DFT results

DFT-PBE gives Re₃MoO₁₂ [Im3̄m, cubic] (lattice parameters set to W₃MoO₁₂ values) (remark: doubtful) a density of states within about 0.4 eV of the Fermi level of 0.206 states/eV per atom.